Q: What does rev-vdW-DF2 give for a 2D sheet of GeSbSe in C2/m, No. 12 (2-layer-thick film)?
A: The cleavage energy is 0.41 J/m2.

Q: What does rev-vdW-DF2 give for a 2D sheet of tolbachite (copper(II) chloride) in C2/m, No. 12 (5-layer-thick film)?
A: The cleavage energy is 0.22 J/m2.

Q: What does r2SCAN+D3(BJ) give for a 2D sheet of LaFI2 in P63/mmc, No. 194 (2-layer-thick film)?
A: The cleavage energy is 0.21 J/m2.

Task: estimate the r2SCAN+D3(BJ) result for a 2D sheet of Hf2TaS3Te3 in Cm, No. 8 (2-layer-thick film).
Answer: cleavage energy 0.36 J/m2

Q: What does PET-MAD-S 1.6+D3(BJ) (machine-learned potential) give for a 2D sheet of bismuth selenobromide in P63mc, No. 186 (1 ML)?
A: The cleavage energy is 0.27 J/m2.

Task: estimate the rVV10 result for a 2D sheet of Nb2WS5Se in Cm, No. 8 (1 ML).
Answer: cleavage energy 0.47 J/m2

Task: estimate the r2SCAN+D3(BJ) result for a 2D sheet of Ac2SiBr2 in P-3m1, No. 164 (1 ML).
Answer: cleavage energy 0.20 J/m2

Q: What does PET-OMat-S+D3(BJ) (machine-learned potential) give for a sheet of ZrSHBr in R3m (4 layers)?
A: The cleavage energy is 0.46 J/m2.